Calculated properties

Within r²SCAN, cadmium pyroborate in C2 is found to have an enthalpy of formation of -2.03 eV/atom.

UReB3 in P63/mmc was studied in PBE, where its enthalpy of formation equals -0.56 eV/atom.